Simulation summary

Q: What does r²SCAN give for Co2FeAl (Fm-3m) (-0.75% uniaxial strain along [111])?
A: The calculated band gap is 0.00 eV.

Q: What does r²SCAN+SOC give for tetragonal intermetallic BaLu2Ag3 (P4/mmm)?
A: The N(E) within ~0.2 eV of EF is 0.579 states/eV per atom.